Calculated properties

* monoclinic ZrO2 [P21/c], C on O's site, on the O site with 3 Zr neighbours at a mean 2.09 Å, net spin 1 μB at charge +5 and 0 μB at charge +4, in a metastable form at charge +5: HSE06 hybrid DFT (remark: it has rearranged away from the named sites; one charge is never the lowest (negative U); one vibration describes it poorly; such barriers missed their lab check, and real ones can be far lower) activation barrier for capture of an electron at charge +5, Marcus model 0.52 eV
* monoclinic HfO2 [P21/c], Ti on Hf's site next to interstitial N, net spin 0 μB at charge +3 and 1 μB at charge +2, in a metastable form at charge +3: DD-r²SCAN (remark: such barriers missed their lab check, and real ones can be far lower) activation barrier for capture of an electron at charge +3, Marcus model 2.22 eV
* ordered Hf0.5Zr0.5O2 [Pc], defect pair of an oxygen vacancy and a zirconium vacancy, at an O site coordinated by 1 Hf and 2 Zr (mean distance 2.11 Å), magnetic moment 1 μB in charge state -1 and 0 μB in charge state -2: HSE06 hybrid DFT (remark: one charge is never the lowest (negative U); the carrier changes its orbital on the way; such barriers missed their lab check, and real ones can be far lower) activation barrier for capture of an electron at charge -1, Marcus model 1.46 eV
* alpha-Al2O3 [R-3c], defect pair of a carbon-for-oxygen substitution and an oxygen vacancy, spin state with total moment 0 μB for defect charge +2 and 1 μB for defect charge +1, metastable form of the defect at charge +1: HISS (remark: it has rearranged away from the named sites; a lower electronic state was found; the carrier changes its orbital on the way; other motions may carry the capture; such barriers missed their lab check, and real ones can be far lower) ΔE_b for h⁺ capture (Marcus), initial charge state +1 0.09 eV
* rhombohedral LaAlO3, chromium-for-aluminum substitution, M_tot = 2 μ_B at q = +1, M_tot = 3 μ_B at q = 0: HISS (remark: the carrier changes its orbital on the way; such barriers missed their lab check, and real ones can be far lower) ΔE_b for h⁺ capture (Marcus), initial charge state 0 0.06 eV
* AlN, gold-for-aluminum substitution, M_tot = 2 μ_B at q = 0, M_tot = 1 μ_B at q = -1: DD-r²SCAN (remark: such barriers missed their lab check, and real ones can be far lower) ΔE_b for h⁺ capture (Marcus), initial charge state -1 1.62 eV
* h-BN, nitrogen-on-boron antisite, M_tot = 0 μ_B at q = 0, M_tot = 1 μ_B at q = -1: r2SCAN meta-GGA (remark: the same atoms are lower as another defect; other motions may carry the capture; one vibration describes it poorly; from an extrapolated curve; such barriers missed their lab check, and real ones can be far lower) ΔE_b for h⁺ capture (Marcus), initial charge state -1 0.78 eV
* hexagonal La2O3 [P-3m1], Ni on La's site, net spin 3 μB at charge 0 and 2 μB at charge -1: HSE06 hybrid DFT (remark: the carrier changes its orbital on the way; such barriers missed their lab check, and real ones can be far lower) activation barrier for capture of an electron at charge 0, Marcus model 0.95 eV
* low quartz (SiO2), defect pair of a carbon-for-oxygen substitution and copper at an interstitial site, M_tot = 2 μ_B at q = +1, M_tot = 1 μ_B at q = 0: r2SCAN meta-GGA (remark: the spin is unsure; one vibration describes it poorly; such barriers missed their lab check, and real ones can be far lower) activation barrier for capture of an electron at charge +1, Marcus model 2.03 eV, E_b,p (classical, CC diagram, q = 0 before capture) 0.93 eV, ΔE_b for h⁺ capture (Marcus), initial charge state 0 0.26 eV
* Cu2O [Pn-3m], zinc-for-copper substitution, M_tot = 0 μ_B at q = +1, M_tot = 1 μ_B at q = 0: HISS (remark: other motions may carry the capture; such barriers missed their lab check, and real ones can be far lower) activation barrier for capture of an electron at charge +1, Marcus model 0.14 eV
* GaAs, defect pair of a tin-for-gallium substitution and a gallium vacancy, M_tot = 1 μ_B at q = -1, M_tot = 0 μ_B at q = -2: HISS (remark: such barriers missed their lab check, and real ones can be far lower) activation barrier for capture of an electron at charge -1, Marcus model 0.45 eV, ΔE_b for h⁺ capture (Marcus), initial charge state -2 0.14 eV
* bixbyite Y2O3, copper-for-yttrium substitution, yttrium site having 6 oxygen neighbours, mean distance 2.28 Å, excess of spin-up over spin-down worth 1 μB at charge -1 and 0 μB at charge -2: HISS (remark: it has rearranged away from the named sites; the host also self-traps holes; such barriers missed their lab check, and real ones can be far lower) ΔE_b for h⁺ capture (Marcus), initial charge state -2 0.86 eV
* beta-Si3N4 [P63/m], defect pair of a phosphorus-for-silicon substitution and a phosphorus-for-silicon substitution, M_tot = 0 μ_B at q = +2, M_tot = 1 μ_B at q = +1: HISS (remark: one charge is never the lowest (negative U); the pair isn't bound at some charges; other motions may carry the capture; the carrier moves to other atoms on the way, and a lower barrier may exist; such barriers missed their lab check, and real ones can be far lower) activation barrier for capture of an electron at charge +2, Marcus model 0.07 eV
* tetragonal SrTiO3 [I4/mcm], palladium-for-titanium substitution, M_tot = 1 μ_B at q = -1, M_tot = 2 μ_B at q = -2: r2SCAN meta-GGA (remark: depends on the cell's size; may include a distortion of the host itself; from an extrapolated curve; such barriers missed their lab check, and real ones can be far lower) activation barrier for capture of an electron at charge -1, Marcus model 0.06 eV, E_b,p (classical, CC diagram, q = -2 before capture) 0.21 eV, ΔE_b for h⁺ capture (Marcus), initial charge state -2 0.16 eV
* diamond cubic Si [Fd-3m], C on Si's site next to C on Si's site, net spin 0 μB at charge 0 and 1 μB at charge -1: DD-r²SCAN (remark: the spin is unsure; may be a broken-symmetry spin state; the pair isn't bound at some charges; other motions may carry the capture; such barriers missed their lab check, and real ones can be far lower) activation barrier for capture of an electron at charge 0, Marcus model 0.78 eV